{"formula": "clean (10-10) surface of GaN", "case": "surface Ga atom (bonded to 3 N, and to C of the adsorbate; 0.1 Å above the adsorbate-free surface's top heavy atom) beside reacted AlMe2(OiPr) (split into C4H10AlO (on Ga and N) and CH3 (on Ga)), θ = 1.01 nm⁻²", "xc": "r2SCAN ΔSCF on r2SCAN+rVV10 geometries", "remark": "its lab check passed, but had no case like this; its calibration, in a metal, may not carry over; other products may be lower", "Ga 2p3/2 BE (vs. E_vac of the adsorbate-free surface, one-point calibration to experiment) [eV]": 1121.51}
{"formula": "fluorinated β-Ga2O3(010) (terminal F 2.9 nm⁻², bridging F 8.7 nm⁻²)", "case": "surface Ga atom (bonded to 2 O and 2 F, and to Cl of the adsorbate; 1.2 Å below the adsorbate-free surface's top heavy atom) beside reacted HfCl4 (split into Cl3Hf (on F and Ga) and Cl (on Ga)), θ = 0.73 nm⁻²", "xc": "r2SCAN ΔSCF on r2SCAN+rVV10 geometries", "remark": "its lab check passed, but had no case like this; the surface is metastable, as it has a lower form; its calibration, in a metal, may not carry over; other products may be lower", "Ga 2p3/2 BE (vs. E_vac of the adsorbate-free surface, one-point calibration to experiment) [eV]": 1125.13}
{"formula": "bare GaAs(110)", "case": "surface Ga atom (bonded to 3 As, and to O of the adsorbate; 0.3 Å below the adsorbate-free surface's top heavy atom) beside the adsorbed product of the step MeOH → OMe* + H* (MeOH dissociates at a bond to H), coverage 0.74 per nm²", "xc": "PBEsol ΔSCF on r2SCAN+rVV10 geometries", "remark": "its lab check passed, but had no case like this; its calibration, in a metal, may not carry over; the product may have lower forms", "Ga 2p3/2 BE (vs. E_vac of the adsorbate-free surface, one-point calibration to experiment) [eV]": 1121.46}
{"formula": "hydroxylated wurtzite ZnO(0001) (5.6 bridging OH/nm²)", "case": "Ga atom (in CH3Ga; bonded to C, and to 3 O of the surface) of the adsorbed product of the step O-H* + O-GaMe2* → (O)2GaMe* + CH4 (earlier: GaMe3 binds at O-H and loses Me as CH4), θ = 0.92 nm⁻²", "xc": "r2SCAN ΔSCF on r2SCAN+rVV10 geometries", "remark": "its lab check passed, but had no case like this; the slab has an unscreened polarization field; the slab's own field lowers the top's lines by roughly 0.2 eV against the substrate's; its calibration, in a metal, may not carry over; the product may have lower forms", "Ga 2p3/2 BE (vs. E_vac of the adsorbate-free surface, one-point calibration to experiment) [eV]": 1119.90}
{"formula": "clean (110) surface of In0.5Ga0.5As", "case": "surface Ga atom (bonded to 3 As, and to N of the adsorbate; 0.5 Å below the adsorbate-free surface's top heavy atom) beside intact adsorbed pyridine, θ = 0.69 nm⁻²", "xc": "HSE06 ΔSCF on r2SCAN+rVV10 geometries", "remark": "its lab check passed, but had no case like this; the alloy is an ordered stand-in; its calibration, in a metal, may not carry over", "Ga 2p3/2 BE (vs. E_vac of the adsorbate-free surface, one-point calibration to experiment) [eV]": 1121.87}
{"formula": "OH-terminated amorphous InGaZnO4 (6.9 OH nm⁻²)", "case": "surface Ga atom (bonded to 3 O, and to N of the adsorbate; 1.1 Å below the adsorbate-free surface's top heavy atom) beside the adsorbed product of the step O-H* + O-Hf(NMe2)3* → (O)2Hf(NMe2)2* + HNMe2 (earlier: Hf(NMe2)4 binds at O-H and loses NMe2 as HNMe2), θ = 0.86 nm⁻²", "xc": "r2SCAN ΔSCF on r2SCAN+rVV10 geometries", "remark": "its lab check passed, but had no case like this; one small patch, and a learned potential made the glass; the surface is metastable, as it has a lower form; its calibration, in a metal, may not carry over; the product may have lower forms", "Ga 2p3/2 BE (vs. E_vac of the adsorbate-free surface, one-point calibration to experiment) [eV]": 1122.09}
{"formula": "(101) face of alpha-cristobalite SiO2 carrying 4.9 hydroxyls per square nanometre as single silanols", "case": "Ga atom (in a molecule with no bond to the surface; bonded to C) of intact adsorbed GaMe, θ = 0.61 nm⁻²", "xc": "PBEsol ΔSCF on r2SCAN+rVV10 geometries", "remark": "its lab check passed, but had no case like this; its calibration, in a metal, may not carry over; at best metastable, as a reacted form is lower", "Ga 2p3/2 BE (vs. E_vac of the adsorbate-free surface, one-point calibration to experiment) [eV]": 1122.63}